Calculated properties

compound & symmetry & system & theory & remark & result \\
\hline
Ga5PAs3Sb & R3m & - & DFT-r2SCAN & doubtful: two programs disagree under PBEsol & lattice thermal conductivity in the c direction at room temperature 15.69 W m⁻¹ K⁻¹ \\
RhCaP & P6$_{3}$/mmc & same cell size and shape as CaAuP & DFT-r2SCAN & - & mean NN distance 2.695 angstrom; average distance from the Rh site to its 3 nearest neighbors 2.461 angstrom \\
Fr2K3I2Br3 & C2/m & - & DFT-HSE06 & - & cell volume per atom 47.6 Å³ per atom \\
In$_{5}$AsP$_{2}$SO$_{2}$ & Pmm2 & - & DFT-PBEsol & doubtful: the cell and its end members may not have kept one structure & mixing energy relative to In$_{5}$As$_{3}$SO$_{2}$ and In$_{5}$P$_{3}$SO$_{2}$ in the Pmm2 structure 0.633 meV per atom \\
ZnNa$_{2}$OTe & P4/mmm & - & DFT-PBEsol & - & elastic stiffness c44 42.95 GPa; ν$_{VRH}$ 0.263; longitudinal wave speed c$_{L}$ in a polycrystal 4.175 km/s; polycrystalline transverse sound velocity 2.368 km/s; Debye characteristic temperature from elastic data 299.3 K \\
MoCo & Pmma & - & DFT-r2SCAN & - & unit-cell parameter a 4.231 angstrom; length of lattice vector b 2.616 angstrom; unit-cell parameter c 4.568 angstrom; ρ 10.17 g/cc; mean NN distance 2.571 angstrom \\
Mn$_{3}$HgSe$_{3}$Te & P3m1 & - & DFT-HSE06 & not the ground state & cell volume per atom 28.5 Å³ per atom \\
Ba2Cu3AgO4 & C2/m & +2% uniaxial strain along [010] & DFT-r2SCAN & - & lowest zone-centre optic mode frequency (negative when imaginary) 31.07 cm-1; ε$_{∞}$ (isotropic average) 5.481; directionally averaged long-wavelength refractive index 2.341 \\
MgRaPH & P3m1 & -1% (0001) biaxial strain & HSEsol & without LO-TO splitting & top zone-centre optical mode 1016 cm-1 \\
Al$_{4}$YSr & F$\bar{4}$3m & (110) plane strained biaxially by +1%, remaining dimensions unchanged & DFT-PBEsol & - & density of electronic states g(E) within roughly 0.2 eV on either side of the Fermi level 0.579 states/eV per atom; strain energy per atom 2.157 meV per atom; half-trace of the in-plane stress tensor (compression negative) 1.563 GPa \\
aluminum monotelluride & I4/mcm & - & DFT-r2SCAN & - & cell volume per atom 28.8 Å³ per atom \\
AlCo$_{2}$Ta & P4/mmm & - & DFT-HSE06 & - & computed band gap 0.00 eV \\
GaAcCaO$_{4}$ & I4mm & - & AM05 & - & electron effective mass 0.56 mₑ \\
AlNiTa & P$\bar{6}$m2 & - & WC & doubtful: it includes the strain energy of another functional's geometry & formation enthalpy -0.30 eV per atom \\
Al$_{9}$Y$_{2}$Sr & R$\bar{3}$m & - & DFT-r2SCAN & - & density of electronic states g(E) within roughly 0.4 eV on either side of the Fermi level 0.431 states/eV per atom \\
GeSiN$_{2}$O & Cm & +0.5% (001) biaxial strain & PBE0 & - & computed band gap 6.08 eV \\
ordered In$_{0.5}$Al$_{0.25}$Ga$_{0.25}$P$_{0.5}$Sb$_{0.5}$ & Pm & - & DFT-PBEsol & - & longitudinal wave speed c$_{L}$ in a polycrystal 4.455 km/s; polycrystalline transverse sound velocity 2.439 km/s; Debye characteristic temperature from elastic data 270.4 K \\
SnAgNaMgS$_{4}$ & I$\bar{4}$ & - & r2SCAN+D3(BJ) & - & formation enthalpy -0.96 eV per atom \\
ordered SnS$_{1.75}$Te$_{0.25}$ & Pm & - & rVV10 & - & Hill shear modulus 16.28 GPa; Young's modulus E in the Hill approximation 42.02 GPa; ν$_{VRH}$ 0.290 \\
Zn$_{4}$Cd$_{3}$Se$_{7}$ & R3m & - & GW (G₀W₀@r2SCAN) & - & computed E$_{g}$ (direct) 1.746 eV \\
SnZnSc$_{2}$O$_{6}$ & R3 & +2% uniaxial deformation along [0001], cell otherwise fixed & GW (G₀W₀@r2SCAN) & - & computed band gap 4.99 eV \\
InPtRhSc & I$\bar{4}$m2 & - & DFT-PBEsol & - & density of electronic states g(E) within roughly 0.2 eV on either side of the Fermi level 0.284 states/eV per atom; average Fermi velocity 7.094 10⁵ m/s; Hill shear modulus 69.30 GPa; Young's modulus E in the Hill approximation 182.7 GPa; elastic stiffness c11 229.1 GPa; elastic stiffness c12 119.9 GPa \\
NiLaB$_{2}$ & Amm2 & - & PET-OMat-S (machine-learned potential) & - & Debye characteristic temperature from elastic data 354.7 K \\
Au8Sn & I4/mmm & - & DFT-HSE06 & - & formation enthalpy -0.01 eV per atom \\